Calculations on a Sc-on-Hf substitution (ScHf) in ferroelectric orthorhombic HfO₂ (charge +1, spin 1, about C1 symmetry, nucleus: O with 3 Hf at 2.06 to 2.16 Å, 2.67 Å from the atom with the most spin) with r2SCAN on HSE06 geometries (remark: a lower, rearranged state exists; the electron may be partly the host's own) yield an electric quadrupole interaction constant eQV_zz/h of O-17 of 0.83 MHz and an integrated spin magnetization in the atom's Voronoi volume of 0.064 electrons.
With r2SCAN on HSE06 geometries, we obtain for B on Si's site next to F on O's site in HfSiO4 in I41/amd (charge -1, spin 1/2, about Cs symmetry, nucleus: O with 1 B at 1.44 Å and 2 Hf at 2.13 to 2.24 Å, 1.44 Å from the atom with the most spin) (remark: this charge is never the stable one) an electric quadrupole interaction constant eQV_zz/h of O-17 of -4.09 MHz and an integrated spin magnetization in the atom's Voronoi volume of 0.041 electrons.
With r2SCAN on HSE06 geometries, we obtain for S on O's site in monoclinic ZrO2 in P21/c (charge +3, spin 1/2, on the O site with 3 Zr at a mean 2.09 Å, about C1 symmetry, nucleus: O with 3 Zr at 2.06 to 2.17 Å, 2.54 Å from the atom with the most spin) (remark: this charge is never the stable one) an electric quadrupole interaction constant eQV_zz/h of O-17 of -1.16 MHz and an integrated spin magnetization in the atom's Voronoi volume of 0.093 electrons.
With r2SCAN on HSE06 geometries, we obtain for a Ti-on-Ga substitution (TiGa) in monoclinic Ga₂O₃ (charge 0, spin 1/2, on the Ga site with 6 O at a mean 2.00 Å, about Cs symmetry, nucleus: O with 3 Ga at 1.86 to 2.05 Å and 1 Ti at 2.14 Å, 2.14 Å from the atom with the most spin, mean of 2 alike) an electric quadrupole interaction constant eQV_zz/h of O-17 of -2.79 MHz and an integrated spin magnetization in the atom's Voronoi volume of 0.017 electrons.
With r2SCAN on HSE06 geometries, we obtain for a Mo-on-Ti substitution (MoTi) in rutile (TiO₂) (charge 0, spin 1, about C2h symmetry, nucleus: O with 2 Ti at 1.96 to 2.00 Å and 1 Mo at 1.97 Å, 1.97 Å from the atom with the most spin, mean of 2 alike) an electric quadrupole interaction constant eQV_zz/h of O-17 of -1.09 MHz and an integrated spin magnetization in the atom's Voronoi volume of 0.030 electrons.
With r2SCAN on HSE06 geometries, we obtain for an Ag-on-Hf substitution (AgHf) in HfZrO₄ in Pc (polar orthorhombic phase, Hf and Zr in alternate (001) planes, charge +1, spin 1, about C1 symmetry, nucleus: O with 2 Zr at 2.18 to 2.27 Å, 1 Hf at 2.24 Å, 1 O at 2.35 Å and 1 Ag at 2.52 Å, with the most spin) (remark: a lower, rearranged state exists) an electric quadrupole interaction constant eQV_zz/h of O-17 of -11.1 MHz and an integrated spin magnetization in the atom's Voronoi volume of 0.657 electrons.